First-principles data

- B2CS (space group I-42d), (110) slab, 5.8-Å-thick slab: DFT (r2SCAN) surface energy 1.6 J/m^2
- CaGeO3 perovskite (space group Pnma), K substituting for Ca, 12.5% K: hybrid DFT (HSE06) calculated largest energy gap near the Fermi level 3.398 eV, calculated highest occupied to lowest unoccupied eigenvalue gap 0.000 eV
- TiCuGeSi (space group P4/nmm), (100) surface, 3.6 Å film: DFT (LDA) WF 4.3 eV
- Ta6Mo5Co (space group Immm), neutral Mo vacancy (site 3 of 3), 24-atom cell, from the pure elements: r2SCAN+rVV10 defect formation energy 3.1 eV
- Cd4ZnS3Se2 (space group Cm): DFT (PBEsol) lowest zone-center optical phonon frequency (negative if imaginary) 37.85 cm⁻¹
- TiNb5Rh4Cu4Al2 (space group Fmm2): DFT (LDA) (remark: doubtful: it includes the strain energy of another functional's geometry) enthalpy of mixing ΔH_mix from the Pmm2 end members Ti3Rh2Cu2Al and Nb3Rh2Cu2Al -3.601 meV atom⁻¹
- Sr2FeAlO6 (space group P4/mmm): TM N(E) within ~0.4 eV of E_F 0.297 states/eV per atom, spin polarization near E_F -19.92 %, largest single-site spin moment (m_max) 2.466 μ_B
- HfPdZn4 (space group P4/mmm), (101) slab, 11.5-Å-thick slab: hybrid DFT (HSE06) WF 4.1 eV